Simulation summary

According to RPBE on r2SCAN geometries, potassium in place of an hafnium atom in amorphous Hf41Si11N48 (arithmetic mean over sites) (remark: not checked against measurements; a learned potential made the glass; some hops differ from the host atom's; only 2 sites gave a value; sites were chosen for an easy hop of the host's atom) has a relative activation energy for vacancy hopping vs Hf (barrier difference less binding) of -1.52 eV.